Calculated properties

[r²SCAN+rVV10] orthorhombic Ba3CmSe7 in Imm2: Drude plasma frequency = 1.02 eV, √⟨v_F²⟩ = 1.53 ×10⁵ m/s, ρ·λ = 81.2 ×10⁻¹⁶ Ω m², ω_p,min = 0.80 eV, largest principal plasma frequency = 1.27 eV, resistivity scaling figure of merit ρλ for the best axis = 56.8 ×10⁻¹⁶ Ω m²
[r2SCAN] monoclinic Ba(BrO3)2·H2O in C2/c: average Bader charge of Ba = 1.72 e, average Bader charge of H = 0.62 e, average Bader charge of Br = 2.13 e, average Bader charge of O = -1.03 e
[r2SCAN] YNi2Ge3 in I4/mmm: λ_dip (reflectance) = 390 nm, reflectance at the dip = 44 %
[r²SCAN+rVV10 shifted to the HSE06 gap] Rb3Nd2AcSe6 in C2/m: long-wavelength refractive index = 2.23, electronic dielectric constant = 4.98, 589 nm refractive index = 2.37, optical birefringence (λ → ∞) = 0.111, birefringence at 589 nm = 0.151, Abbe value = 11